Simulation summary

- stannite CdCu₂Se₄Sn (I4̄2m), HSE06-optimized structure: G0W0 from HSE06 calculated minimum vertical gap between the valence and conduction bands 0.93 eV [expt.: band gap = 0.89 eV (tetragonal)]